DFT results

hydroxylated m-HfO₂(1̄11) surface with terminal OH, bridging OH and H₂O coverages of 2.3, 2.3 and 2.3 nm⁻², surface Hf atom (bonded to 8 O; 2.1 Å below the adsorbate-free surface's top heavy atom) beside reacted F2 (split into 2 × F (on Hf)), adsorption density 0.76 nm⁻² by HSE06 ΔSCF on r2SCAN+rVV10 geometries (remark: its lab check passed, but had no case like this; its calibration, in a metal, may not carry over; other products may be lower; less sure for a transition metal in a compound) → Hf 4f7/2 core ionization energy (relative to the vacuum level of the surface with no adsorbate, calibrated using one experimental peak) 21.01 eV